According to r2SCAN meta-GGA, niobium(IV) oxide (P2_1/c) has a Nb-projected mean phonon frequency of 232 cm^-1 and an O-projected mean phonon frequency of 441 cm^-1.
At the r2SCAN meta-GGA level, stannite copper cadmium tin selenide (I-42m) shows an average phonon frequency of 133 cm^-1, a Debye temperature from the first moment of the phonon density of states of 254 K, a largest phonon band gap of 19 cm^-1, a vibrational energy at 0 K of 24.7 meV/atom and a specific heat capacity at constant volume c_V (T = 298 K) of 0.284 J g⁻¹ K⁻¹.
According to r²SCAN+U, Na2Mn(SO4)2·4H2O (P2_1/c) has a Na-projected mean phonon frequency of 173 cm^-1, a Mn-projected mean phonon frequency of 181 cm^-1, a H-projected mean phonon frequency of 1701 cm^-1, a S-projected mean phonon frequency of 675 cm^-1 and an O-projected mean phonon frequency of 465 cm^-1.
According to r2SCAN meta-GGA, elpasolite Cs2NaYF6 (Fm-3m) has a Cs-projected mean phonon frequency of 67 cm^-1, a Na-projected mean phonon frequency of 190 cm^-1, an Y-projected mean phonon frequency of 197 cm^-1 and a F-projected mean phonon frequency of 223 cm^-1.
According to r²SCAN+U, EuFeTeO6 (P-31c) has a Eu-projected mean phonon frequency of 117 cm^-1, a Fe-projected mean phonon frequency of 257 cm^-1, a Te-projected mean phonon frequency of 250 cm^-1 and an O-projected mean phonon frequency of 437 cm^-1.
At the r2SCAN meta-GGA level, SrGeF (R-3m) shows a Sr-projected mean phonon frequency of 126 cm^-1, a Ge-projected mean phonon frequency of 161 cm^-1 and a F-projected mean phonon frequency of 232 cm^-1.
At the r2SCAN meta-GGA level, cadmium(II) chromate (Cmcm) shows a Cd-projected mean phonon frequency of 123 cm^-1, a Cr-projected mean phonon frequency of 446 cm^-1 and an O-projected mean phonon frequency of 436 cm^-1.
At the r²SCAN+rVV10 level, AgInSnSe4 (Imma) shows an Ag-projected mean phonon frequency of 83 cm^-1, an In-projected mean phonon frequency of 111 cm^-1, a Sn-projected mean phonon frequency of 123 cm^-1 and a Se-projected mean phonon frequency of 146 cm^-1.
At the r²SCAN+rVV10 level, AgCuInGaTe4 (I-4) shows an Ag-projected mean phonon frequency of 83 cm^-1, a Cu-projected mean phonon frequency of 123 cm^-1, an In-projected mean phonon frequency of 115 cm^-1, a Ga-projected mean phonon frequency of 161 cm^-1 and a Te-projected mean phonon frequency of 114 cm^-1.
According to r2SCAN meta-GGA, modified spinel zinc orthosilicate has a Zn-projected mean phonon frequency of 177 cm^-1, a Si-projected mean phonon frequency of 567 cm^-1 and an O-projected mean phonon frequency of 483 cm^-1.
According to r2SCAN meta-GGA, NiAs-type titanium monoarsenide has a Ti-projected mean phonon frequency of 212 cm^-1 and an As-projected mean phonon frequency of 185 cm^-1.
According to r2SCAN meta-GGA, RhSbTe (P213) has a Rh-projected mean phonon frequency of 177 cm^-1, a Sb-projected mean phonon frequency of 147 cm^-1 and a Te-projected mean phonon frequency of 144 cm^-1.
At the r²SCAN+U level, ScCrTeO6 (P-31c) shows a Sc-projected mean phonon frequency of 251 cm^-1, a Cr-projected mean phonon frequency of 334 cm^-1, a Te-projected mean phonon frequency of 260 cm^-1 and an O-projected mean phonon frequency of 479 cm^-1.
According to r²SCAN+rVV10, In2TeS5 (P1) has an In-projected mean phonon frequency of 115 cm^-1, a Te-projected mean phonon frequency of 118 cm^-1 and a S-projected mean phonon frequency of 227 cm^-1.
According to r²SCAN+U, RbMnF4 (P2_1/c) has a Rb-projected mean phonon frequency of 82 cm^-1, a Mn-projected mean phonon frequency of 301 cm^-1 and a F-projected mean phonon frequency of 277 cm^-1.
According to r2SCAN meta-GGA, Ba2MgTeO6 (Fm-3m) has a Ba-projected mean phonon frequency of 119 cm^-1, a Mg-projected mean phonon frequency of 276 cm^-1, a Te-projected mean phonon frequency of 263 cm^-1 and an O-projected mean phonon frequency of 410 cm^-1.
At the r2SCAN meta-GGA level, ZrRhP (Pnma) shows a Zr-projected mean phonon frequency of 182 cm^-1, a Rh-projected mean phonon frequency of 155 cm^-1 and a P-projected mean phonon frequency of 317 cm^-1.
According to r2SCAN meta-GGA, lithium trisilicate (Pbcm) has a Li-projected mean phonon frequency of 431 cm^-1, a Si-projected mean phonon frequency of 602 cm^-1 and an O-projected mean phonon frequency of 527 cm^-1.
According to r2SCAN meta-GGA, Al2SnO4F2 (Pnma) has an Al-projected mean phonon frequency of 426 cm^-1, a Sn-projected mean phonon frequency of 212 cm^-1, an O-projected mean phonon frequency of 519 cm^-1 and a F-projected mean phonon frequency of 316 cm^-1.
According to r2SCAN meta-GGA, Cu2Te2O5Cl2 (P-4) has a Cu-projected mean phonon frequency of 197 cm^-1, a Te-projected mean phonon frequency of 173 cm^-1, a Cl-projected mean phonon frequency of 151 cm^-1 and an O-projected mean phonon frequency of 434 cm^-1.
At the r²SCAN+rVV10 level, Lu2CAt2 (P-3m1) shows an average phonon frequency of 148 cm^-1, a Debye temperature from the first moment of the phonon density of states of 283 K, a largest phonon band gap of 97 cm^-1, a vibrational energy at 0 K of 27.5 meV/atom and a specific heat capacity at constant volume c_V (T = 298 K) of 0.150 J g⁻¹ K⁻¹.
At the r2SCAN meta-GGA level, Dy2OS2 (P2_1/c) shows a Dy-projected mean phonon frequency of 122 cm^-1, an O-projected mean phonon frequency of 422 cm^-1 and a S-projected mean phonon frequency of 236 cm^-1.
According to r2SCAN meta-GGA, SrCF (C2/m) has a Sr-projected mean phonon frequency of 135 cm^-1, a C-projected mean phonon frequency of 532 cm^-1 and a F-projected mean phonon frequency of 237 cm^-1.
At the r2SCAN meta-GGA level, zinc(II) sulfide (P3m1) shows a Zn-projected mean phonon frequency of 152 cm^-1 and a S-projected mean phonon frequency of 275 cm^-1.
At the r2SCAN meta-GGA level, La4YN5 (I4) shows an average phonon frequency of 225 cm^-1, a Debye temperature from the first moment of the phonon density of states of 431 K, a vibrational energy at 0 K of 41.8 meV/atom and a specific heat capacity at constant volume c_V (T = 298 K) of 0.310 J g⁻¹ K⁻¹.
According to r²SCAN+U, Sr6Mn5O15 (R32) has a Sr-projected mean phonon frequency of 130 cm^-1, a Mn-projected mean phonon frequency of 317 cm^-1 and an O-projected mean phonon frequency of 410 cm^-1.
According to r²SCAN+U, chromic fluoride (R-3c) has a Cr-projected mean phonon frequency of 339 cm^-1 and a F-projected mean phonon frequency of 337 cm^-1.
According to r²SCAN+rVV10, indium sesquitelluride (Imm2) has an In-projected mean phonon frequency of 114 cm^-1 and a Te-projected mean phonon frequency of 97 cm^-1.
At the r2SCAN meta-GGA level, Na2Ba2B10O17(OH)2 (C2) shows a Na-projected mean phonon frequency of 156 cm^-1, a Ba-projected mean phonon frequency of 108 cm^-1, a H-projected mean phonon frequency of 1685 cm^-1, a B-projected mean phonon frequency of 881 cm^-1 and an O-projected mean phonon frequency of 562 cm^-1.
According to r2SCAN meta-GGA, Sc3NiSi3 (C2/m) has a Sc-projected mean phonon frequency of 213 cm^-1, a Ni-projected mean phonon frequency of 174 cm^-1 and a Si-projected mean phonon frequency of 297 cm^-1.
According to r²SCAN+rVV10, C8H10FeO4 (P-1) has a Fe-projected mean phonon frequency of 217 cm^-1, a H-projected mean phonon frequency of 1692 cm^-1, a C-projected mean phonon frequency of 879 cm^-1 and an O-projected mean phonon frequency of 506 cm^-1.
At the r2SCAN meta-GGA level, Sr2PdScO6 (P2_1/c) shows a Sr-projected mean phonon frequency of 119 cm^-1, a Pd-projected mean phonon frequency of 273 cm^-1, a Sc-projected mean phonon frequency of 261 cm^-1 and an O-projected mean phonon frequency of 383 cm^-1.